According to DFT-HSE06, Nb on Ga's site in zinc-blende GaP (F-43m) (in its lowest form at each charge) (remark: the spin is unsure; a charge isn't stable at this strain; not checked against measurements) has a ΔE_f at +2% biaxial strain in the (001) plane, lowest-energy defect orientation, q = -1, E_F = E_VBM of -280 meV.